Computed values

r2SCAN+rVV10 predicts that SnPbI6 (space group #164) has a magnetic moment of 0.00 μ_B/atom. DFT-HSE06 gives zinc orthotitanate (space group #122) a computed energy gap of 5.02 eV. When Zn2TiO4 (cubic inverse spinel, Fd-3m) is measured, the optical gap is 3.44 eV (direct Tauc plot, phase assigned within multiphase powder, diffuse reflectance Tauc plot). DFT-r2SCAN gives the (0001) facet of V6Ti6Zn8N9 (space group #147) (remark: on (0001), next to Zn) a r2SCAN E_act for surface dissociation of H2 (gas-phase initial state) of 1.16 eV, a H2 dissociation TS energy (r2SCAN) of 1.16 eV and a dissociative chemisorption energy of H2 with fragments on neighbouring sites at the r²SCAN level of 0.38 eV. DFT-r2SCAN gives ordered In0.25Al0.75N (space group #31) a bulk elastic modulus of 192 GPa. r2SCAN+U predicts that FeSbO3 (space group #14) has a maximum local magnetic moment of 3.90 μ_B, a saturation magnetisation μ_0M_s of 0.00 T and a magnetic energy difference ΔE = E_other − E_FM (lowest-energy other order) of -138.3 meV per magnetic atom. DFT-PBEsol gives PtHo2 (space group #62) a bulk elastic modulus of 80 GPa. DFT (LDA) predicts that NiSc2Ge6 (space group #65) (compare: mixture) has a volume in the local-density approximation of 16.36 Å^3/atom and an energy of formation ΔE_f (DFT-LDA) of -0.544 eV per atom. the study of adsorption in HSE06+D4 (starting from r2SCAN's structures) predicts that the (11-1) facet of magnesium nickel hydride (space group #15) (slab: large) has a ΔE_ads(CO) at the HSE06-D4 level of -0.43 eV. r2SCAN+rVV10 gives the (111) facet of Zn3GeTe5 (space group #1) (remark: may be polar) a surface formation energy of 0.51 J m⁻². DFT-r2SCAN gives the (0001) facet of Al5Nb6Zr (space group #191) a surface formation energy of 2.15 J m⁻². r2SCAN+rVV10 gives Si3O11P2 (space group #165) a mass density of 2.64 g/cm^3, an E_hull (compound itself excluded from the hull) of 23 meV/atom and an energy of cohesion of 6.03 eV per atom. DFT-r2SCAN gives AlBe4Si2C4N (space group #156) a ΔH_f of -0.45 eV per atom. r2SCAN+rVV10 gives the (010) surface of MgIn2SnN4 (space group Pmn21) a surface formation energy of 1.69 J m⁻². r2SCAN+rVV10 gives calcium telluride (space group #194) a shear modulus μ of 27 GPa and a Young's modulus (Y) of 66 GPa. DFT-r2SCAN predicts that La2Be2O5 (space group C2/c) has a ΔH_f of -3.36 eV per atom. DFT-r2SCAN gives Hf2ScY2Ge4 (space group #14) a mass density of 7.77 g/cm^3, an E_hull (compound itself excluded from the hull) of 10 meV/atom, an energy of cohesion of 5.43 eV per atom and a density of states at the Fermi level of 0.47 per eV per atom.